Calculated properties

According to DFT-HSE06, Ge$_6$Si$_5$C$_3$ (Cm) (+2% uniaxial strain along [001]) (remark: doubtful) has a theoretical band gap of 0.23 eV.
According to DFT-r2SCAN, Co$_5$Pd$_2$ (Immm) (spins ferromagnetic) has a density of states within about 0.4 eV of the Fermi level of 0.838 states/eV per atom, a spin polarisation near the Fermi level of -69.20 % and a largest spin moment on one atom of 2.010 μB.
At the PET-OMAD-S+D3(BJ) (machine-learned potential) level, Hf$_2$SnSSe$_5$ (P3m1) shows a volume of 22.7 Å³ per atom.
At the r2SCAN+D3(BJ) level, CBrN (Pmmn) (+1.6% biaxial strain in the (010) plane, other dimensions held) shows an energy relative to the unstrained cell of 1.318 meV/atom and a mean in-plane stress, positive in tension of 0.559 GPa.
At the DFT-HSE06 level, Mg$_4$Hg$_3$S$_6$Se (R3m) shows a volume of 24.6 Å³ per atom.
At the DFT-HSE06 level, In$_2$CuMnS$_4$ (Amm2) shows a largest spin moment on one atom of 4.285 μB.
At the DFT-HSE06 level, K2SrO2 (P-3m1) shows a theoretical smallest direct gap of 0.942 eV.
According to DFT-HSE06, Ba2Zn2GeSn (P-6m2) (remark: doubtful: it includes the strain energy of another functional's geometry) has a formation energy of -0.56 eV per atom.
At the DFT-HSE06 level, Ni$_4$Cd$_3$Al (I4/mmm) shows a lowest optical phonon at the zone centre (negative if imaginary) of 78.10 cm⁻¹.
At the DFT-r2SCAN level, Rh3IrAl4 (P4/mmm) (at 10 GPa) shows a volume of 12.7 Å³ per atom.
At the DFT-HSE06 level, MgZr3C (Pm-3m) shows a theoretical band gap of 0.00 eV.
According to TM, VMo$_5$Sn$_2$ (P$\bar{4}$m2) (remark: doubtful: it includes the strain energy of another functional's geometry) has a formation energy of -0.12 eV per atom.
At the TM level, CoPd5 (P-62m) (spins parallel) shows a density of states within about 0.4 eV of the Fermi level of 1.227 states/eV per atom, a spin polarisation near the Fermi level of -46.94 % and a largest spin moment on one atom of 2.243 μB.
At the MS1 level, Ga$_2$Sc$_3$N$_5$ (C2/m) shows a theoretical band gap of 1.61 eV.
At the OFR2 level, Sc2Pt8As (P4/mmm) shows a formation energy of -0.89 eV per atom.
At the PBEsol+SOC level, Fe$_3$In (P6$_3$/mmc) (spins up-up-down) shows a theoretical band gap of 0.00 eV.